First-principles data

compound; case; functional; remark; result
substitutional magnesium (Mg_Ga) near the interface in an amorphous Al2O3-on-InGaZnO4 stack, both layers amorphous; d_int = 2.3 Å (in a-InGaZnO4, from interface #1); HISS; "one site in one model; a metastable level in HSE06; the glass itself may hold the carrier; includes a wider rearrangement of the stack; the same calculation in HSE06 missed its lab check"; (+1/0) charge transition level above the VBM of amorphous InGaZnO4 2.75 eV
Al-for-Ga substitution with extra F near the interface of a-SiO2 capping a-InGaZnO4 (model 2); d_int = 2.3 Å (in a-InGaZnO4, from interface #1); HSE06 hybrid DFT; "one site in one model; the passivant doesn't stay bonded at the defect; includes a wider rearrangement of the stack; its depth differs with its charge; this method missed its lab check"; (+1/-1) charge transition level above the VBM of amorphous InGaZnO4 1.14 eV
interstitial H near the interface of amorphous HfO2 on amorphous InGaZnO4; 1.0 Å into the amorphous InGaZnO4 from interface 2, bonded to 1 O at charge +1, bonded to 1 Hf + 1 In at charge -1; r2SCAN meta-GGA; "one site in one model; one charge is only metastable; includes a wider rearrangement of the stack; the same calculation in HSE06 missed its lab check"; (+1/-1) charge transition level above the VBM of amorphous InGaZnO4 3.04 eV